According to r2SCAN+rVV10, the (101) surface of HgCdSe2 (I-42d) (ending in half a plane of Hg over Se and Hg and, on the other side, ending in half a plane of Hg over Se and Cd) has a mean specific surface energy of 0.47 J m-2, an occupied surface-state level above the bulk VBM of 0.32 eV and a directionally averaged mean tensile surface stress f of 0.2 N/m.

At the r2SCAN meta-GGA level, the (201) surface of Zr4PSe5 (C2/m) (ending in Se over Zr and Zr and, on the other side, ending in Se over Se, Zr and Zr) shows a mean specific surface energy of 0.57 J m-2 and a directionally averaged mean tensile surface stress f of -0.1 N/m.

According to r2SCAN meta-GGA, the (0001) surface of Fe6Ge2Si (P-62m) (ending in Fe3Si over Fe3Ge2 and, on the other side, ending in Fe3Ge2 over Fe3Si) has a mean specific surface energy of 1.88 J m-2 and a directionally averaged mean tensile surface stress f of -0.1 N/m.

At the r2SCAN meta-GGA level, the (110) surface plane of Zn3Zr3N (Fd-3m) (top layer Zr2Zn3N, then Zn and, on the other side, top layer Zn, then 2 Zr) shows a mean specific surface energy of 1.93 J m-2 and a directionally averaged mean tensile surface stress f of 1.7 N/m.